When an O vacancy near the Si(001)/SiO2 boundary (model no. 3) (5.7 Å into the amorphous SiO2 from interface 1, total charge 0, reaction: Si-Si + a free H atom → Si• + H-Si, or a bridge of H) is calculated with HSE06 + transition-state theory with a kT/h prefactor (remark: one path at one site in one model; not checked against measurements), the base-10 logarithm of the reverse rate constant (s⁻¹) including zero-point energy at 125 °C is -8.1 and the base-10 logarithm of the reverse rate constant (s⁻¹) including zero-point energy at 400 °C is 0.7. When nitrogen vacancy near the SiO2/GaN(1-100) interface (1.7 Å into the GaN from interface 1, total charge +1, reaction: the N vacancy + H2 → 2 H on its cations) is calculated with r2SCAN + transition-state theory with a kT/h prefactor (remark: one path at one site in one model; may include a change elsewhere in the stack; not checked against measurements), the base-10 logarithm of the reverse rate constant (s⁻¹) including zero-point energy at 125 °C is -6.2 and the base-10 logarithm of the reverse rate constant (s⁻¹) including zero-point energy at 400 °C is 1.8. When a regular Si-O bond near the interface of Si4O5N2 on Si(001) (1.4 Å into the amorphous Si4O5N2 from interface 1, total charge 0, reaction: among the atoms of Si-O + H2, a step that breaks H-H and forms Si-H and O-H) is calculated with HISS + transition-state theory with a kT/h prefactor (remark: one path at one site in one model; a more direct path may be much lower; the products have a lower arrangement; not checked against measurements), the base-10 logarithm of the reverse rate constant (s⁻¹) including zero-point energy at 125 °C is -2.5 and the base-10 logarithm of the reverse rate constant (s⁻¹) including zero-point energy at 400 °C is 4.1. We ran HISS + transition-state theory with a kT/h prefactor on an As_2O≡Ga• centre near the interface of Al2O3 on Ga-terminated GaAs(001) (0.8 Å into the GaAs from interface 1, the upper cation-terminated (001) face of GaAs against Al2O3, total charge 0, reaction: among the atoms of Ga• + HF, a step that breaks As-Ga, Al-O and F-H and forms Al-F) (remark: one path at one site in one model; a more direct path may be much lower; an end point may not be fully relaxed; not checked against measurements) and found that its base-10 logarithm of the reverse rate constant (s⁻¹) including zero-point energy at 125 °C is -0.8 and its base-10 logarithm of the reverse rate constant (s⁻¹) including zero-point energy at 400 °C is 5.0.